First-principles data

formula; symmetry; case; method; density of states within about 0.4 eV of the Fermi level [states/eV per atom]
Hf4Nb2Al3C3; C2/c; neutral Hf vacancy (site 1 of 2), 24-atom cell; r2SCAN; 0.409
cubic Ca3LaAu4; #229; neutral calcium self-interstitial (Ca_{i}), simulation box of 32 atoms; r²SCAN-L; 0.672
tetragonal NbNi9Si2; #123; -; PBEsol; 0.520
orthorhombic Ba2Pt3ZnSi4; #21; lanthanum at the barium position (La_{Ba}), 1 in every 6 substituted; HSE06; 0.351
tetragonal BaPd2SnSb; #129; -; PBEsol; 0.526
Ca4Ni3Bi8; P-4m2; neutral Ca vacancy (11-fold site), 30-atom cell; PBEsol; 0.647
WMoPtAl9; P312; Sn substituting for Al (site 4 of 4), 1 in 27; N12-SX; 0.315
tetragonal MgLa2CBi; #123; tin at the magnesium position (Sn_{Mg}), 1 in every 6 substituted; HSE06; 0.331